Computed values

At the DFT-HSE06 level, SnSeO₅ (C2/c, monoclinic) shows a lattice constant a of 7.057 Å, a lattice constant b of 8.802 Å, a lattice constant c of 7.192 Å, a density of 4.540 g/cm³, a mean distance to the nearest neighbour of 1.720 Å and a β of the conventional cell of 114.6 °.

According to r2SCAN+rVV10, a Sb substitutional on P (4-fold site) in Pt₇MnSr₂P₃ (F222, orthorhombic) (substituted fraction x = 1/6) has a density of states within about 0.4 eV of the Fermi level of 0.390 states/eV per atom, a spin polarisation near the Fermi level of 8.62 %, a net spin moment of the cell of 9.645 μB and a largest spin moment on one atom of 4.369 μB.

At the DFT-PBEsol level, the (001) surface of Ti2MoC3 (Pnma) (9.1 Å film) shows a surface energy of 3.50 J/m2.

According to SevenNet-0 (machine-learned potential), Zr3TiCo4Ni4Zn4 (I-42m) (remark: doubtful: it relaxed to a cell whose proportions differ from the given one's by over 8%) has a volume of 13.7 Å³/atom.

At the DFT-HSE06 level, the (010) surface plane of Zr₂Ni₂Ge₃ (Cmcm, orthorhombic) (8.5-Å-thick slab) shows a density of states within about 0.2 eV of the Fermi level of 0.363 states/eV per atom.

At the DFT-r2SCAN level, the (112̄0) surface plane of Al₂InPSb₂ (P3m1, trigonal) (6.4-Å-thick slab) shows an electron affinity of 4.71 eV.

According to DFT-PBEsol, the (110) surface of Au3In3Sn2 (Pmm2) (4.8 Å film) has a mean distance to the nearest neighbour of 2.920 Å, a distance between the film's outermost nuclei of 2.789 Å and a shortest distance between two atoms of 2.763 Å.

At the MS0 level, ZrGeO4 (I41/amd) shows a mean electron mass of 0.60 m_e.

According to DFT-r2SCAN, a neutral vacancy on the N sublattice (site 2 of 6) in AlIn₂N₃ (Cm, monoclinic) (simulation box of 36 atoms) has a mean outward shift of the defect site's first shell of neighbours of 0.044 Å and a largest shift of a host atom of 0.295 Å.

At the r2SCAN+SOC level, the (101) surface plane of GaZn₄Ca₅ (P4/mmm, tetragonal) (10.6-Å-thick slab) shows a density of states within about 0.2 eV of the Fermi level of 0.536 states/eV per atom.

At the PET-OMat-S (machine-learned potential) level, the (001) surface of NbPtGe (Pnma) (15.0 Å film) shows a surface energy of 1.73 J/m2.

According to r2SCAN+rVV10+SOC, a neutral Cu antisite on the Al site in AlCu₂Pt₂ (R3̄m, rhombohedral) (pure-element reservoirs, 35-atom supercell) (remark: doubtful: it includes the strain energy of another functional's geometry) has a defect formation energy of 0.01 eV.